First-principles data

Compound  Space group  Functional  Average electron effective mass [m0]
Mg3In2Se6  R3  DFT (PBEsol)  0.15